Computed values

With DD-PBE0 on HSE06 geometries, we obtain for the O-Mg pair (O(N)–Mg(B)) in h-BN (P6₃/mmc) (at the measured lattice, charge +1, spin 1/2, about Cs symmetry, nucleus: B with 3 N at 1.42 to 1.45 Å, 1.42 Å from the atom with the most spin, mean of 2 alike) an isotropic component of the boron-11 hyperfine interaction of -11.5 MHz, a ¹¹B anisotropic hyperfine constant b (A∥ = a + 2b) of 2.59 MHz, a ¹¹B quadrupolar coupling constant CQ of 3.79 MHz and an integrated spin magnetization in the atom's Voronoi volume of 0.000 electrons.